First-principles data

r2SCAN meta-GGA run on ScAl2BP4 (Imm2), on the lattice of GaAl2BP4 finished: mean density of states in a window of roughly ±0.2 eV centred on E_F = 0.279 states/eV per atom
HSE06 hybrid DFT run on ordered In0.25Ga0.5Al0.25Sb (I-4) finished: volume per atom = 30.4 Å³/atom
AM05 run on SrS (Pm-3m) finished: theoretical lowest direct bandgap = 1.806 eV; vs observed: SrS (NaCl structure, Fm-3m): smallest direct gap 4.83 eV (2 K, at X)
DFT (PBEsol) run on Ba2LuScAu2Te6 (C2/m) (remark: doubtful: the gap is so narrow that the bands may be inverted) finished: m_e* = 0.49 m_0